Computed values

Crystal; Symmetry; System; Functional; Remark; Result
Rh5V; No. 65; (010) slab, 16.9 Å slab; DFT (PBEsol); -; surface energy γ 2.54 J/m²
BaI2O6; No. 15; -; r2SCAN meta-GGA; -; "unit-cell parameter a 12.56 Å; cell parameter along the b axis 7.989 Å; unit-cell parameter c 8.538 Å"
Lu2S2Te; No. 71; (010) slab, 7.8 Å slab; HSE06 hybrid DFT; -; surface energy γ 0.42 J/m²
Sr7Ba2; No. 162; neutral Ba_{Sr} center (next to 2 Ba and 10 Sr), Sr-rich limit, 27-atom supercell; HSE06 hybrid DFT; doubtful: it includes the strain energy of another functional's geometry; E_form -0.08 eV